Simulation summary

With r2SCAN, we obtain for ordered In₀.₆₂₅Al₀.₃₇₅P in Cm (with the lattice vectors of In₅Al₃As₈) (remark: without LO-TO splitting) a highest phonon wavenumber at q = 0 (without LO–TO splitting) of 379 cm⁻¹.
Calculations on CoMn3Ni4 in P4/mmm (+0.8% uniaxial strain along [110]) with PBEsol (remark: not the ground state) yield a unit cell dimension a of 2.430 Å, a c of 14.26 Å, a density ρ of 9.048 g/cm^3, a mean nearest-neighbor separation of 2.430 Å, a minimum first-shell distance around Mn of 2.430 Å and a distance from Mn to its farthest first-shell neighbor of 2.487 Å.